Calculated properties

At the TASK level, a C vacancy near the interface of SiO2 on the polar faces of 4H-SiC (6.4 Å into the 4H-SiC from interface 1, the Si face, (0001), of 4H-SiC against SiO2, at a site bonded to 4 Si) (remark: one site in one model; shallow levels aren't counted) shows a trap charge state in equilibrium with E_F at E_v of 4H-SiC of 2 e and a q(E_F = E_C), 4H-SiC of -2 e.